Computed values

aluminum antimonide (AlSb), tin dopant on an antimony site, charge -1 / PBEsol / on-site force constant of Sn (in any direction) 9.1 eV/Å²
bixbyite indium(III) oxide, tin dopant on an indium site, S6-symmetric In site, charge +1 / PBEsol / on-site force constant of Sn (softest direction) 16.2 eV/Å² / on-site force constant of Sn (intermediate direction) 25.1 eV/Å² / on-site force constant of Sn (stiffest direction) 25.1 eV/Å²
alpha-gallium(III) oxide, tin dopant on a gallium site, charge +1 / PBEsol / on-site force constant of Sn (softest direction) 24.5 eV/Å² / on-site force constant of Sn (intermediate direction) 29.6 eV/Å² / on-site force constant of Sn (stiffest direction) 29.6 eV/Å²
zinc-blende boron phosphide (F-43m), tin dopant on a phosphorus site, charge -1 / PBEsol / on-site force constant of Sn (in any direction) 19.9 eV/Å²
wurtzite AlN (P63mc), Sn on Al's site, charge -1 / HSE06 / on-site force constant of Sn (softest direction) 15.5 eV/Å² / on-site force constant of Sn (intermediate direction) 15.5 eV/Å² / on-site force constant of Sn (stiffest direction) 15.8 eV/Å²
4H-silicon carbide (P6<sub>3</sub>mc), tin dopant on a silicon site, 4H polytype, hexagonal (h) Si site, neutral / PBEsol (remark: from a small supercell, whose images affect the defect strongly) / on-site force constant of Sn (softest direction) 23.8 eV/Å² / on-site force constant of Sn (intermediate direction) 24.5 eV/Å² / on-site force constant of Sn (stiffest direction) 24.5 eV/Å²